Computed values

With DFT (r2SCAN), we obtain for Hf3Rh2PdAl3 (No. 189) (ε_biax = -3% in the (0001) plane, all other strains zero) an average nearest-neighbour interatomic distance of 2.587 angstrom, a shortest Pd–neighbor distance in the first coordination shell of 2.483 angstrom and a d_max from Pd to its first coordination shell of 2.483 angstrom.
With DFT-PBEsol, we obtain for CoPd5 (No. 65) (120° spin spiral) an average nearest-neighbour interatomic distance of 2.668 angstrom.
With DFT (r2SCAN), we obtain for ordered ScP0.8Sb0.2 (No. 166) (using the Y5P4Sb cell parameters) an average nearest-neighbour interatomic distance of 2.843 angstrom and an average nearest-neighbor distance at the 6-coordinate Sc site of 2.894 angstrom.
Calculations on HfNb2Cu (No. 123) (using the HfZr2Cu cell parameters) with DFT-PBEsol yield an average nearest-neighbour interatomic distance of 2.887 angstrom and an average nearest-neighbor distance at the 13-coordinate Nb site of 3.056 angstrom.
Calculations on Pt4Cu3Al (No. 139) (ε_biax = +2% in the (001) plane, all other strains zero) with DFT (r2SCAN) yield an average nearest-neighbour interatomic distance of 2.646 angstrom, a shortest Cu–neighbor distance in the first coordination shell of 2.638 angstrom and a d_max from Cu to its first coordination shell of 2.873 angstrom.
With DFT (r2SCAN), we obtain for Ru3Al5 (C2/m) (on the lattice of Ni3Al5) an average nearest-neighbour interatomic distance of 2.446 angstrom and an average nearest-neighbor distance at the 12-coordinate Ru site of 2.602 angstrom.
With DFT (r2SCAN), we obtain for CrGa3 (No. 139) (using the CrAl3 cell parameters) an average nearest-neighbour interatomic distance of 2.711 angstrom and an average nearest-neighbor distance at the 12-coordinate Ga site of 2.751 angstrom.
With DFT (r2SCAN), we obtain for ScCu3O6 (Cmmm) (-1.5% uniaxial strain along [010], other dimensions held) an average nearest-neighbour interatomic distance of 1.885 angstrom, a shortest Cu–neighbor distance in the first coordination shell of 1.807 angstrom and a d_max from Cu to its first coordination shell of 1.994 angstrom.
With DFT-PBEsol, we obtain for HfCrNi6 (Pmm2) (on the lattice of TaCrNi6) an average nearest-neighbour interatomic distance of 2.402 angstrom and an average nearest-neighbor distance at the 12-coordinate Hf site of 2.561 angstrom.
With DFT-PBEsol, we obtain for GdMn2Si2 (No. 139) (ε_biax = +1.6% in the (001) plane, all other strains zero) an average nearest-neighbour interatomic distance of 2.493 angstrom, a shortest Si–neighbor distance in the first coordination shell of 2.356 angstrom and a d_max from Si to its first coordination shell of 2.516 angstrom.
Calculations on CdGaBiTe (No. 160) (using the CdGaSbTe cell parameters) with DFT (r2SCAN) yield an average nearest-neighbour interatomic distance of 2.698 angstrom and an average nearest-neighbor distance at the 4-coordinate Bi site of 2.739 angstrom.
With DFT (r2SCAN), we obtain for Sc5Rh4Pd (No. 123) (using the Sc5Co4Pd cell parameters) an average nearest-neighbour interatomic distance of 2.714 angstrom and an average nearest-neighbor distance at the 8-coordinate Rh site of 2.714 angstrom.
Calculations on CsAgO (No. 139) (using the CsAuO cell parameters) with hybrid DFT (HSE06) yield an average nearest-neighbour interatomic distance of 2.365 angstrom and an average nearest-neighbor distance at the 2-coordinate Ag site of 2.053 angstrom.
Calculations on BaIrF6 (No. 166) (+3% [11-20] uniaxial strain, lateral dimensions fixed) with DFT (r2SCAN) yield an average nearest-neighbour interatomic distance of 2.059 angstrom, a shortest Ir–neighbor distance in the first coordination shell of 1.956 angstrom and a d_max from Ir to its first coordination shell of 1.959 angstrom.
With DFT (r2SCAN), we obtain for TlGaF6 (No. 148) (using the InGaF6 cell parameters) (remark: doubtful: two programs disagree under PBEsol) an average nearest-neighbour interatomic distance of 1.928 angstrom.
Calculations on AgCuSeO4 (No. 82) (using the AgCuSO4 cell parameters) with DFT (r2SCAN) yield an average nearest-neighbour interatomic distance of 1.820 angstrom and an average nearest-neighbor distance at the 4-coordinate Se site of 1.675 angstrom.
With DFT-PBEsol, we obtain for LaGe3 (No. 194) (using the EuGe3 cell parameters) an average nearest-neighbour interatomic distance of 2.782 angstrom and an average nearest-neighbor distance at the 12-coordinate La site of 3.145 angstrom.
With DFT (r2SCAN), we obtain for L10 CoPt (+3.38% shear deformation between [100] and [001]) an average nearest-neighbour interatomic distance of 2.625 angstrom, a shortest Co–neighbor distance in the first coordination shell of 2.625 angstrom and a d_max from Co to its first coordination shell of 2.688 angstrom.
With hybrid DFT (HSE06), we obtain for LiCN (No. 62) (+3.6% shear deformation between [001] and [010]) an average nearest-neighbour interatomic distance of 1.463 angstrom, a shortest Li–neighbor distance in the first coordination shell of 2.052 angstrom and a d_max from Li to its first coordination shell of 2.156 angstrom.
With r2SCAN+rVV10, we obtain for InBiSe2 (No. 160) (+1.5% [1-100] uniaxial strain, lateral dimensions fixed) an average nearest-neighbour interatomic distance of 2.961 angstrom, a shortest Se–neighbor distance in the first coordination shell of 2.894 angstrom and a d_max from Se to its first coordination shell of 3.042 angstrom.
Calculations on Sr4PdCuZn2 (No. 187) (using the Ba4PdCuZn2 cell parameters) with rVV10 yield an average nearest-neighbour interatomic distance of 2.980 angstrom and an average nearest-neighbor distance at the 6-coordinate Sr site of 3.328 angstrom.
With HSE06+D3, we obtain for La2GeBr2 (No. 164) (+1.12% shear deformation between [1-100] and [11-20]) an average nearest-neighbour interatomic distance of 3.067 angstrom, a shortest Br–neighbor distance in the first coordination shell of 3.087 angstrom and a d_max from Br to its first coordination shell of 3.092 angstrom.
With hybrid DFT (HSE06), we obtain for LaScWO6 (P312) (on the lattice of LaAlWO6) an average nearest-neighbour interatomic distance of 1.961 angstrom and an average nearest-neighbor distance at the 6-coordinate Sc site of 2.024 angstrom.
With hybrid DFT (HSE06), we obtain for Cs2ZnClI3 (No. 71) (using the Cs2CdClI3 cell parameters) an average nearest-neighbour interatomic distance of 3.057 angstrom and an average nearest-neighbor distance at the 6-coordinate Zn site of 2.821 angstrom.